When Bi4Te5Se in C2/m is calculated with HSE06 (remark: without spin-orbit coupling), the calculated electronic band gap is 0.1 eV.
We ran r2SCAN on Hf3Zr (11-20) in No. 194 and found that its surface energy γ is 1.9 J m⁻².
We ran r2SCAN on geikielite (MgTiO3) and found that its BTE-calculated LTC along the a axis at 300 K using r2SCAN is 12.30 W/m·K, its b-axis κ_l at T = 300 K obtained by solving the BTE with the r²SCAN functional is 12.30 W/m·K, its c-axis lattice thermal conductivity at 300 K from the Boltzmann transport equation with r2SCAN is 11.35 W/m·K, its cutoff MFP giving half of the total lattice thermal conductivity at 300 K by the BTE with the r2SCAN meta-GGA is 47.8 nm, its r2SCAN-BTE orientationally averaged lattice thermal conductivity at 300 K in the isotopically pure limit is 12.12 W/m·K and its relative weight of four-phonon processes in the scattering of heat-conducting phonons at 300 K (r2SCAN Boltzmann transport) is 4.0 %. Measurements on it find a thermal conductivity of 6.7 W/(m K) (ceramic, 298 K, 1.7% porosity) and a thermal conductivity of 7.53 W/(m K) (commercial dielectric ceramic grade).
When BiAlSeCl4 in No. 82 is calculated with r2SCAN+rVV10, the K_0 is 18 GPa.
When Sr4MnTiO8 in No. 65 is calculated with r2SCAN+U, the maximum local magnetic moment is 2.56 Bohr magnetons, the magnetization is 0.00 T and the energy advantage of parallel spin alignment over the best alternative arrangement is -9 meV per magnetic atom.
We ran r2SCAN on the (112) surface of BaLa2ZnO5 in I4/mcm (remark: may be polar) and found that its surface energy γ is 1.4 J m⁻².
We ran HSE06, with r2SCAN's spin-orbit correction on Ag2ZnSiO4 in Pc and found that its calculated photodiode band gap is 2.17 eV.
When Sc3HfO4 in No. 65 is calculated with r2SCAN, from the Fermi surface, the directionally averaged Drude plasma energy is 5.79 eV.
When Cu2ZnGeSe2S2 in No. 31 is calculated with r2SCAN, the BTE-calculated LTC along the a axis at 300 K using r2SCAN is 6.38 W/m·K, the b-axis κ_l at T = 300 K obtained by solving the BTE with the r²SCAN functional is 4.71 W/m·K, the c-axis lattice thermal conductivity at 300 K from the Boltzmann transport equation with r2SCAN is 6.61 W/m·K, the cutoff MFP giving half of the total lattice thermal conductivity at 300 K by the BTE with the r2SCAN meta-GGA is 188.9 nm, the r2SCAN-BTE orientationally averaged lattice thermal conductivity at 300 K in the isotopically pure limit is 5.95 W/m·K and the relative weight of four-phonon processes in the scattering of heat-conducting phonons at 300 K (r2SCAN Boltzmann transport) is 11.0 %.
We ran r2SCAN on Pm3Nb2N6 (101) in No. 139 and found that its electron work function is 2.8 eV.
We ran r2SCAN on Ce2Co2Ge2C in No. 12 and found that its maximum local magnetic moment is 0.78 Bohr magnetons, its magnetization is 0.00 T and its abs(P(E_F)) is 0.00 %.
We ran AMSET without the carriers' screening of phonons (r2SCAN's bands fitted to HSE06's, with spin-orbit coupling) on Sr2La2O5 in No. 15 (temperature: 600, bands: hse06, carriers: electrons, doping: 19) and found that its Seebeck coefficient calculated with AMSET at 600 K and an electron concentration of 10¹⁹ cm⁻³ is -318 μV/K, its maximum n-type power factor at 600 K (AMSET) is 1.5 μW/(cm K²), its AMSET-calculated best-axis power factor (PF) at 600 K, maximized over electron concentration is 2.6 μW/(cm K²), its ratio of the maximum n-type power factor along the best axis to the worst-axis power factor at the same carrier concentration (AMSET, 600 K) is 9.1 and its maximum figure of merit zT under electron doping at 600 K using an assumed lattice thermal conductivity is 0.08.
When Li2BaGeTe4 in No. 121 is calculated with HSE06, the calculated electronic band gap is 0.9 eV.
When MgAl2Te4 in No. 82 is calculated with Boltzmann equation in r2SCAN, the relative coherence contribution to the lattice thermal conductivity at 300 K (BTE, r2SCAN) is 0.68 %, the highest-to-lowest directional ratio of lattice thermal conductivity κ_l at 300 K obtained by solving the BTE with r2SCAN force constants is 1.33, the minimum principal component of κ_ph(300 K) from the BTE at the r²SCAN level is 4.92 W/m·K, the mean relative phonon linewidth at 300 K (BTE, r2SCAN) is 0.70 % and the average lattice thermal conductivity at 300 K (r2SCAN) is 5.46 W/m·K.
We ran r2SCAN on Nd2Mo4O15 in No. 2 and found that its BTE-calculated LTC along the a axis at 300 K using r2SCAN is 0.90 W/m·K, its b-axis κ_l at T = 300 K obtained by solving the BTE with the r²SCAN functional is 0.85 W/m·K, its c-axis lattice thermal conductivity at 300 K from the Boltzmann transport equation with r2SCAN is 0.71 W/m·K, its cutoff MFP giving half of the total lattice thermal conductivity at 300 K by the BTE with the r2SCAN meta-GGA is 2.9 nm, its r2SCAN-BTE orientationally averaged lattice thermal conductivity at 300 K in the isotopically pure limit is 0.82 W/m·K and its relative weight of four-phonon processes in the scattering of heat-conducting phonons at 300 K (r2SCAN Boltzmann transport) is 33.4 %.
When CuZr4S8 in No. 156 is calculated with r2SCAN, the ΔH_f is -1.6 eV per atom.